- Bi₂ScS₄I [C2/m]: BLYP (remark: doubtful) mh* (harmonic average over directions) 0.446 m_0
- Be2F3I [Cm], +1% uniaxial strain along [010]: HSE06+D3 length of lattice vector a 11.60 Å, unit-cell parameter b 4.675 Å, unit-cell parameter c 4.769 Å, theoretical density 2.758 g cm⁻³, mean nearest-neighbor separation 1.705 Å, shortest Be–neighbor distance in the first coordination shell 1.551 Å